Computed values

Within r²SCAN+SOC, the (101) surface of Hf4CuGa [P4/mcc] (4.0 Å film) is found to have an electron work function of 3.7 eV.

P_O (site 2 of 3) in clinopyroxene magnesium metagermanate (1 in 24) was studied in HSE06 hybrid DFT, where its ΔE_sub equals 6.7 eV.

Within r²SCAN+rVV10, Sc_Ti in Sn3TiS2Se6 [P3m1, trigonal] (1 in 4) (remark: doubtful: the moment doesn't fit the electron count, so bands are partly filled on this k-mesh) is found to have a net spin magnetization integrated over the cell of 0.556 Bohr magnetons and a max. atomic spin moment ms of 0.054 Bohr magnetons.

the (0 1 0) Sc6As2S surface [C2/m, monoclinic] (5.6 Å film) was studied in HSE06 hybrid DFT (remark: doubtful: it includes the strain energy of another functional's geometry), where its γ_surf equals 1.4 J/m².

The (010) surface of Sc2Te3 [Immm] (8.7 Å film) was studied in PET-OMAD-S+D3(BJ) (machine-learned potential), where its γ_surf equals 0.7 J/m².

the (1 0 1) Zr2N2O surface [I4/mmm, tetragonal] (3.8 Å film) was studied in DFT-LDA, where its ionization potential equals 5.6 eV.

the (1 0 0) Ba4PBiO surface [I4mm, tetragonal] (10.2 Å film) was studied in DFT-LDA, where its calculated bandgap energy equals 0.9 eV.

A (100) thin film of Cu3TlSe2 (about 14 Å thick, with Te for the outermost Se) was studied in r2SCAN meta-GGA, where its electron work function equals 3.8 eV.

In4Sc4Lu3YO2 [Amm2, orthorhombic] was studied in SevenNet-0 (machine-learned potential), where its aggregate shear-wave velocity VS equals 1.739 km s⁻¹ and its θD from the mean sound velocity equals 206.8 K.

Neutral V_In (site 6 of 6) in In2NAs [P1, triclinic] (24-atom cell, from the pure elements) was studied in GGA-PBEsol (remark: doubtful: it includes the strain energy of another functional's geometry), where its defect formation energy equals 3.8 eV.

Within GGA-PBEsol, Rh3Li2NaS6 [R-3, rhombohedral] (remark: doubtful) is found to have an average high-frequency dielectric constant of 12.94 and a n∞ (orientational average) of 3.598.

Within vdW-DF-C09, Hf_Ti (14-fold site) in SnTi2 [P63/mmc, hexagonal] (1 in 24) is found to have a near-Fermi-level density of states (DOS, window half-width ≈ 0.4 eV) of 0.911 states/eV per atom.